We ran binary-encounter-Bethe (BEB) theory on G0W0 levels//ωB97X-D3(BJ) on gaseous GeCl3(SMe) (name: trichloro(methanethiolato)germane) (remark: not checked against measurements) and found that its electron-impact ionization rate coefficient (Maxwellian electrons, kT = 2 eV) is 4e-16 m³/s, its electron-impact ionization rate coefficient (Maxwellian electrons, kT = 3 eV) is 3.7e-15 m³/s, its electron-impact ionization rate coefficient (Maxwellian electrons, kT = 5 eV) is 2.6e-14 m³/s and its electron-impact ionization rate coefficient (Maxwellian electrons, kT = 10 eV) is 1.4e-13 m³/s. We ran binary-encounter-Bethe (BEB) theory on Hartree-Fock orbitals with an ωB97M-V threshold on gaseous Co(vtms)(CO)2(NO) (name: dicarbonyl(nitrosyl)(vinyltrimethylsilane)cobalt) (remark: not checked against measurements; its ionization threshold is unsure; spin-contaminated) and found that its electron-impact ionization rate coefficient (Maxwellian electrons, kT = 2 eV) is 4.7e-16 m³/s, its electron-impact ionization rate coefficient (Maxwellian electrons, kT = 3 eV) is 3.7e-15 m³/s, its electron-impact ionization rate coefficient (Maxwellian electrons, kT = 5 eV) is 2.6e-14 m³/s and its electron-impact ionization rate coefficient (Maxwellian electrons, kT = 10 eV) is 1.5e-13 m³/s. We ran binary-encounter-Bethe (BEB) theory on G0W0 levels//ωB97X-D3(BJ) on gaseous HfFCl3 (name: trichlorofluorohafnium) (remark: not checked against measurements) and found that its electron-impact ionization rate coefficient (Maxwellian electrons, kT = 2 eV) is 1.8e-16 m³/s, its electron-impact ionization rate coefficient (Maxwellian electrons, kT = 3 eV) is 2e-15 m³/s, its electron-impact ionization rate coefficient (Maxwellian electrons, kT = 5 eV) is 1.6e-14 m³/s and its electron-impact ionization rate coefficient (Maxwellian electrons, kT = 10 eV) is 9.5e-14 m³/s. We ran binary-encounter-Bethe (BEB) theory on G0W0 levels//ωB97X-D3(BJ) on gaseous InCl3(NMe3) (name: trichloro(trimethylamine)indium) (remark: not checked against measurements) and found that its electron-impact ionization rate coefficient (Maxwellian electrons, kT = 2 eV) is 4.7e-16 m³/s, its electron-impact ionization rate coefficient (Maxwellian electrons, kT = 3 eV) is 4.4e-15 m³/s, its electron-impact ionization rate coefficient (Maxwellian electrons, kT = 5 eV) is 3.1e-14 m³/s and its electron-impact ionization rate coefficient (Maxwellian electrons, kT = 10 eV) is 1.7e-13 m³/s. We ran binary-encounter-Bethe (BEB) theory on Hartree-Fock orbitals with an ωB97M-V threshold on gaseous Hf(vinyl)(OMe)3 (name: trimethoxo(vinyl)hafnium) (remark: not checked against measurements) and found that its electron-impact ionization rate coefficient (Maxwellian electrons, kT = 2 eV) is 5e-16 m³/s. We ran binary-encounter-Bethe (BEB) theory on G0W0 levels//ωB97X-D3(BJ) on gaseous Ru(CO)4(N2) (name: tetracarbonyl(dinitrogen)ruthenium) (remark: not checked against measurements) and found that its electron-impact ionization rate coefficient (Maxwellian electrons, kT = 2 eV) is 6.9e-16 m³/s, its electron-impact ionization rate coefficient (Maxwellian electrons, kT = 3 eV) is 4.4e-15 m³/s, its electron-impact ionization rate coefficient (Maxwellian electrons, kT = 5 eV) is 2.5e-14 m³/s and its electron-impact ionization rate coefficient (Maxwellian electrons, kT = 10 eV) is 1.3e-13 m³/s. When gaseous Mo(C2Me2)(CO)4 (name: (2-butyne)tetracarbonylmolybdenum) is calculated with binary-encounter-Bethe (BEB) theory on G0W0 levels//ωB97X-D3(BJ) (remark: not checked against measurements), the electron-impact ionization rate coefficient (Maxwellian electrons, kT = 2 eV) is 1.3e-15 m³/s, the electron-impact ionization rate coefficient (Maxwellian electrons, kT = 3 eV) is 7.6e-15 m³/s, the electron-impact ionization rate coefficient (Maxwellian electrons, kT = 5 eV) is 4.1e-14 m³/s and the electron-impact ionization rate coefficient (Maxwellian electrons, kT = 10 eV) is 2e-13 m³/s. We ran binary-encounter-Bethe (BEB) theory on G0W0 levels//ωB97X-D3(BJ) on gaseous SiCl2(OiPr) (name: dichloro(isopropoxo)silicon) (remark: not checked against measurements) and found that its electron-impact ionization rate coefficient (Maxwellian electrons, kT = 2 eV) is 3.8e-16 m³/s, its electron-impact ionization rate coefficient (Maxwellian electrons, kT = 3 eV) is 3.4e-15 m³/s, its electron-impact ionization rate coefficient (Maxwellian electrons, kT = 5 eV) is 2.4e-14 m³/s and its electron-impact ionization rate coefficient (Maxwellian electrons, kT = 10 eV) is 1.3e-13 m³/s.